DFT results

amorphous InGaZnO4 (a-InGaZnO4), O atom (bonded to 2 In and 1 Ga; 3.48 Å from the defect) at an O vacancy holding one H (charge -1; as H on metal; the missing O was bonded to 2 Ga and 1 Zn; nearest metals In at 2.0 Å, In at 2.1 Å, In at 2.4 Å, Ga at 2.8 Å and Ga at 3.5 Å) / r²SCAN (remark: not checked against measurements; a learned potential made the glass; it may ionize in a larger cell; metals trap two of the electrons, and in HSE06 such forms are almost never as stable as charge +1; without the cell's charged background, about 0.2 eV higher per unit of positive charge; with the core hole its sign may differ) / O 1s binding energy shift in the initial-state approximation, relative to the O mean in the pristine film -0.38 eV / O 1s binding energy shift in the initial-state approximation, relative to the same atom without the defect -0.50 eV